Computed values

Crystal & Space group & System & Theory & Shear stress (true) at 1.4% applied shear strain [GPa] & Shear stress (true) at 3.5% applied shear strain [GPa] & Shear stress (true) at 7% applied shear strain [GPa] & Shear stress (true) at 10.5% applied shear strain [GPa] & Shear stress (true) at 12.2% applied shear strain [GPa] & Shear stress (true) at 14% applied shear strain [GPa] \\
\hline
CW & P-6m2, No. 187 & WC-type structure, in shear on (10-10) along [0001], other stresses relaxed & PBEsol & 4.49 & 11.1 & 21.5 & 30.1 & 33.0 & 34.6 \\